## TiRhAl2 [P3m1], on the lattice of TiAgAl2
PW91 results
density of electronic states g(E) within roughly 0.2 eV on either side of the Fermi level: 0.893 states/eV per atom
mean Fermi speed: 2.561 10⁵ m/s

## Ag [#225], -1.5% isotropic strain within the (001) plane
SCC-DFTB (tight binding) results
density of electronic states g(E) within roughly 0.2 eV on either side of the Fermi level: 0.337 states/eV per atom
mean Fermi speed: 11.66 10⁵ m/s

## W [Im-3m]
PBE results
density of electronic states g(E) within roughly 0.2 eV on either side of the Fermi level: 0.448 states/eV per atom
mean Fermi speed: 8.000 10⁵ m/s

## SrMg2Si2 [P-3m1]
PBE results
density of electronic states g(E) within roughly 0.2 eV on either side of the Fermi level: 0.950 states/eV per atom